Formula, Space group, Case, Theory, Wire-grid polarization extinction ratio (PER) at 365 nm [dB], WGP transmittance T at λ = 365 nm [%]
monoclinic CoSiSe, P2_1/c, -, "Meep, on r2SCAN+rVV10 with the gap of HSE06", 49.3, 53
cubic Sc4MgRu3, Im-3m, -, "Meep, on r2SCAN", 35.8, 65
triclinic AgRh3As2Se6, P1, -, "Meep, on r2SCAN+rVV10", 36.4, 64
trigonal Ag2Rh4Ir6Sb8Te7Se9, P3, "gap: HSE06, wavelength: 365, period: 100, width: 30, height: 150", "Meep, on r2SCAN+rVV10", 42.7, 62
orthorhombic SiSe, Cmc2_1, -, "Meep, on r2SCAN+rVV10 with the gap of HSE06", 5.6, 87
Sc3MgIr4, Im-3m, -, "Meep, on r2SCAN", 20.1, 68
hexagonal Sr2AuGe3, P6/mmm, -, "Meep, on r2SCAN", 28.5, 65
rhombohedral TiW3, R-3m, -, "Meep, on r2SCAN", 37.5, 64
tetragonal TiTaRe2, P4/mmm, -, "Meep, on r2SCAN", 54.5, 58
TiRuIrAl, F-43m, -, "Meep, on r2SCAN with the gap of HSE06", 51.8, 53
Sc5MgOs4, P4/m, -, "Meep, on r2SCAN", 41.1, 63
TiFeIrAl, F-43m, -, "Meep, on r2SCAN with the gap of HSE06", 52.9, 49